Simulation summary

| formula | symmetry | theory | atomic volume [Å3/atom] |
|---|---|---|---|
| BaSrZr2O6 | Pmm2, #25 | PBE | 15 |